Calculated properties

[r2SCAN] GaNSc3 (No. 221): magnetization M = 0.0 μB/atom
[r2SCAN] C4TiV3 (No. 221): magnetization M = 0.0 μB/atom
[r2SCAN] Cu2Sc (No. 139): magnetization M = 0.0 μB/atom
[r2SCAN] Ni3RuSi2 (No. 26): magnetization M = 0.0 μB/atom